EV93 predicts that the GaAl2As3(10-10) surface (space group P6_3mc) (6.9 Å slab) has a conduction band minimum below the vacuum level of 3.30 eV.
DFT (r2SCAN) gives PdNF (space group P-1) (remark: doubtful: it relaxed to a cell whose proportions differ from the given one's by over 8%) a DOS near EF (about ±0.4 eV) of 0.225 states/eV per atom.
hybrid DFT (HSE06) gives a neutral Pt-on-Rh antisite in Mg3RhPt2In3 (space group P31m) (54-atom cell) a DOS near EF (about ±0.4 eV) of 0.359 states/eV per atom.
DFT-PBEsol gives a (001) film of Y2Sb (film thickness ~8 Å) a unit cell dimension a of 4.414 Å, an average nearest-neighbour interatomic distance of 3.134 Å and a thickness between the outermost atoms of 5.507 Å.